Calculated properties

crystal & system & method & remark & result \\
\hline
the reaction cyclo[CH(SiI2)CHCHCHCH]* → cyclo[CH(SiI)CHCHCHCH]* + I* on Si-terminated Mo5Si3(110) & - & harmonic transition-state theory on r2SCAN+rVV10//rev-vdW-DF2 & the same calculation in rev-vdW-DF2 missed its lab check on barriers; a bond is so stretched that an adsorbate may be little more than its pieces; only an estimate, as no saddle converged & log10 of the backward rate constant in s⁻¹ (300 °C, per site at unit coverages) 2.9 \\
Ga-Zn-O in the amorphous phase (Ga:Zn at. ratio 2:1) & Zn atom (bonded to 4 O and 1 H; to 4 O without the defect; 1.93 Å from the defect) at an O vacancy holding two H (charge 0; as two H on metals; the missing O was bonded to 2 Ga and 2 Zn; nearest metals Ga at 2.2 Å, Ga at 2.4 Å, Zn at 2.5 Å, Zn at 2.6 Å and Ga at 3.6 Å) & DFT-r2SCAN & such values missed their lab check; a learned potential made the glass & quadrupole coupling C_Q of ⁶⁷Zn -15.8 MHz; field-gradient asymmetry η 0.62 \\
bare TiN(100) & reaction WCl5 → WCl4* + Cl* (dissociative adsorption), 1.16 nm² cell & r2SCAN+rVV10 & its electronic state is in doubt & W-Cl distance at the transition state (a bond that the reaction breaks) 3.32 Å; lower bound on the transition state's imaginary frequency 63 cm-1 \\
amorphous In-Ga-Zn oxide (In:Ga:Zn = 3:2:1) & In atom (with a share of the trapped electrons; neighbours O at 2.25, 2.30, 2.31, 2.34 and 2.44 Å; nearest metal In at 3.09 Å; 3.0 Å from the defect) at interstitial H (charge -1; as a hydroxyl; nearest metals Ga at 2.5 Å, In at 2.7 Å, In at 2.9 Å, In at 2.9 Å and In at 3.0 Å) & DFT-r2SCAN & such values missed their lab check, which had only other elements; a learned potential made the glass; it may ionize in a larger cell; metals trap two of the electrons, and in HSE06 such forms are almost never as stable as charge +1; includes a lasting rearrangement of the glass & quadrupole coupling C_Q of ¹¹⁵In -199 MHz; field-gradient asymmetry η 0.80 \\
Ga-Zn-O in the amorphous phase (Ga:Zn at. ratio 1:1) & metal with a share of the trapped electrons at an O vacancy holding one H (charge -1; with two electrons trapped on metals) & r2SCAN ΔSCF & not checked against measurements; a learned potential made the glass; without the cell's charged background, about 0.2 eV higher per unit of positive charge; some sites may ionize in a larger cell; some sites aren't minima in HSE06; some sites include a lasting rearrangement of the glass & core-level Zn 2p binding-energy shift (relative to its element's mean in the defect-free film, mean over 23 sites where that is Zn) -0.09 eV; core-level Zn 2p binding-energy shift (relative to its element's mean in the defect-free film, lowest of 23 sites where that is Zn) -0.67 eV; core-level Zn 2p binding-energy shift (relative to its element's mean in the defect-free film, highest of 23 sites where that is Zn) 0.60 eV; core-level Zn 2p binding-energy shift (relative to its element's mean in the defect-free film, mean over the 4 sites where it's bonded to 2 O) 0.31 eV; core-level Zn 2p binding-energy shift (relative to its element's mean in the defect-free film, mean over the 18 sites where it's bonded to 3 O) -0.18 eV \\
(101)-oriented α-cristobalite SiO2 with a single-silanol surface concentration of 4.9 × 10¹⁴ cm⁻² & O atom (in C4H10GaO3; bonded to 2 O) of the adsorbed product of the step O-GaEt2* + O3 → O-GaEt(CH2CH2-OOOH)* (earlier: GaEt3 binds at O-H and loses Et as C2H6), areal coverage of 0.61 per square nanometer & r2SCAN on r2SCAN+rVV10 geometries & the product may have lower forms & Bader charge of O (ground state) -0.12 e \\
Ti(0001) (clean surface) & ordered monolayer of the amine C12H27N (R-NH2 → RNH2*, R = dodecyl), 5.39 molecules per square nanometre, with 2 in the computational cell & optB88-vdW on rev-vdW-DF2 geometries & this kind of calculation missed its lab check; r2SCAN+rVV10's magnetism here may be an artefact; such changes were mostly too negative; noisy by about 0.05 eV; without spin, though the layer may be magnetic; its size may be too small, as electrons may leak into the layer & change in work function on coating -2.91 eV \\
a-InGaZnO4 surface at a coverage of 6.9 OH/nm² & band of the O-H stretch of weakly hydrogen-bonded OH bonded to Ga and In (one mode per cell) at the reacting site after the step O-H* + O-SiMe2(NMe2)* → (O)2SiMe2* + HNMe2 (earlier: SiMe2(NMe2)2 binds at O-H and loses NMe2 as HNMe2), 1.2 nm² supercell & DFT-PBEsol & not checked against measurements; one small patch, and a learned potential made the glass; the product may have lower forms; rough, from few k-points & infrared intensity (per cell, summed over both in-plane directions) 400 km/mol \\